Calculated properties

| Formula | Case | Functional | Remark | Result |
|---|---|---|---|---|
| SiO₂ on the polar planes of SiC (4H polytype, model 3) | Si atom (bonded to 1 H at 1.79 Å and 4 C at 1.89 to 1.93 Å; bonded to the added H; 6.4 Å into the 4H-SiC from the interface at the C face (000-1) of 4H-SiC) at interstitial H (charge -1; 7.0 Å into the 4H-SiC from the interface at the C face (000-1) of 4H-SiC) in a stack | r2SCAN ΔSCF on HSE06 geometries | atoms' shifts narrowly missed their lab check; one small model of the interface; the frozen core made Si's shifts 12% too large in test molecules | ΔBE(Si 2p) vs. the interior average of defect-free 4H-SiC -0.55 eV |
| monoclinic HfO2(001) on amorphous SiO2 | Si atom (bonded to 4 O at 1.57 to 1.75 Å; 2.6 Å from the defect's centre; 1.1 Å into the amorphous SiO2 from the interface) at an O vacancy (charge +2; 1.9 Å into the amorphous SiO2 from the interface) in a stack | r2SCAN ΔSCF on HSE06 geometries | atoms' shifts narrowly missed their lab check; one small model of the interface; includes a wider rearrangement of the stack; the frozen core made Si's shifts 12% too large in test molecules | Si 2p CLS vs. mean BE inside defect-free a-SiO₂ 0.76 eV |